First-principles data

Task: estimate the r²SCAN+rVV10 result for polar o-HfO2 co-doped on the cation sublattice with Mg (6.25%) and Nb (12.5%) (unstressed, one Hf26Nb4Mg2O64 special quasi-random structure, single-domain, long axis labelled 1, positive 3 along the polarization relative to the fluorite parent phase).
Answer: e33^clamped-ion 0.60 C/m², ionic contribution to the piezoelectric coefficient e33 -2.07 C/m² and clamped-ion elastic stiffness C33 451 GPa

Q: What does r²SCAN+rVV10 give for wurtzite-structure ZnO with 8.33% of its cation sites occupied by Cd (single-domain (0001) epitaxial film, +1% biaxial strain, alloy modeled by one Zn44Cd4O48 SQS)?
A: The e33^clamped-ion is -0.65 C/m², the ionic contribution to the piezoelectric coefficient e33 is 2.16 C/m² and the clamped-ion elastic stiffness C33 is 286 GPa.